Calculated properties

Compound & System & Theory & Remark & E$_t$ − E$_v$ (+2/0), 4H-SiC [eV] & E$_{CBM}$ − ε(+2/0) in 4H-SiC [eV] & +2/0 CTL referenced to the VBM of amorphous SiO$_2$ [eV] & CTL (+2/0) depth below the a-SiO$_2$ CBM [eV] & E$_t$ − E$_v$ (0/-1), 4H-SiC [eV] & E$_{CBM}$ − ε(0/-1) in 4H-SiC [eV] \\
\hline
interstitially incorporated C close to where the SiO$_2$ film meets the 4H-SiC(11$\bar{2}$0) substrate & 0.7 Å into the amorphous SiO2 from interface 2, bonded to 1 C + 1 O at charge +2, bonded to 1 O + 2 Si at charge -2 & HSE06 & one site in one model; includes a wider rearrangement of the stack; this method missed its lab check & 1.03 & 2.11 & 3.15 & 4.32 & 3.11 & 0.03 \\